{"formula": "non-crystalline InGaZnO4", "case": "O atom (bonded to 1 In and 2 Zn; 3.81 Å from the defect) at an O vacancy holding one H (charge -1; as H on metal; the missing O was bonded to 2 Ga and 1 Zn; nearest metals Zn at 1.6 Å, Ga at 1.8 Å, Ga at 1.9 Å, Zn at 3.2 Å and In at 3.3 Å)", "xc": "DFT (r2SCAN)", "remark": "such values missed their lab check; a learned potential made the glass; it may ionize in a larger cell; metals trap two of the electrons, and in HSE06 such forms are almost never as stable as charge +1", "quadrupole coupling C_Q of ¹⁷O [MHz]": 2.60, "field-gradient asymmetry η": 0.41}